Q: What does r²SCAN+rVV10 give for WZ Ga0.67Sc0.33N(0001) between (0001)-oriented zirconium plates with no voltage across them (8 cation planes thick, ordered alloy with zigzag chains of the rarer cation, hcp Zr strained to fit the film, single domain, at the interface that the polarization points away from) (remark: not checked against measurements; an interface reacted)?
A: The Bader charge of the nearer half of the electrode is 19.11 e/nm² and the mean Bader charge of the film's outermost N is -1.88 e.